Q: What does LAK on r2SCAN geometries give for an O atom (bonded to 2 In and 1 Ga at 1.89 to 2.09 Å) in InGaZnO₄ (amorphous, low density, 4.75 g/cm³) (quenched structure 6, no defects) (remark: such values missed their lab check; a learned potential made the glass)?
A: The quadrupole coupling C_Q of ¹⁷O is 3.63 MHz.